DFT results

* Sc2MnRh3 in Cmmm, No. 65, (100) facet, film thickness 6.5 Å: HSE magnetic moment 0.80 μB per atom
* Ba2Ta2O7 in C2/m, No. 12: r²SCAN volume per atom 20.5 Å3/atom
* InGa4P4As in Cm, No. 8, (010) facet, film thickness 7.9 Å: DFT-LDA E_vac − E_CBM 4.31 eV
* Ag3Cu2Al3 in R3m, No. 160, gallium replacing aluminum (GaAl) (next to 9 Al and 3 Cu), 1 in every 12 substituted: GGA-PBEsol substitutional energy 0.11 eV
* In4Au3SnBi in P3m1, No. 156, gallium replacing indium (GaIn) (site 4 of 4), 1 in every 16 substituted: HSE mean density of states in a window of roughly ±0.4 eV centred on EF 0.311 states/eV per atom
* YHBrI in P6_3mc, No. 186, selenium replacing bromine (SeBr), 1 in every 8 substituted: DFT-LDA (remark: doubtful) total magnetic moment per cell 0.489 μ_B, max. atomic spin moment ms 0.090 μ_B
* BeCu2Br4 in I-42m, No. 121, (100) facet, film thickness 14.0 Å: HSE ionization energy 6.89 eV
* Zr3SnO8 in P-43m, No. 215, indium replacing zirconium (InZr), 1 in every 12 substituted: HSE calculated max. energy gap near EF 4.857 eV, calculated E_gap (HOMO-LUMO) 0.000 eV, total magnetic moment per cell 1 μ_B, max. atomic spin moment ms 0.061 μ_B
* VMoO5 in P4/n, No. 85, gold replacing molybdenum (Au_Mo), 1 in every 4 substituted: OFR2 mean density of states in a window of roughly ±0.4 eV centred on EF 0.077 states/eV per atom, spin polarization P close to the Fermi level -5.37 %, total magnetic moment per cell 1 μ_B, max. atomic spin moment ms 0.474 μ_B
* K2TlBr3 in Immm, (010) surface, 13.1 Å film: HSE calculated lowest direct bandgap 4.854 eV
* LaCu2O4 in I4_1/a, No. 88, neutral oxygen vacancy (VO), 28 atoms/cell: r2SCAN+D4 mean density of states in a window of roughly ±0.4 eV centred on EF 0.228 states/eV per atom, spin polarization P close to the Fermi level 44.32 %, total magnetic moment per cell 4 μ_B, max. atomic spin moment ms 0.508 μ_B
* delafossite ScCuO2 in R-3m, Au substituting for Cu, 12.5% Au: HSE cell parameter a 3.225 angstrom, cell length c 17.20 angstrom, mean dopant-site bond length (CN = 2) 1.976 angstrom, volume change per atom 1.024 %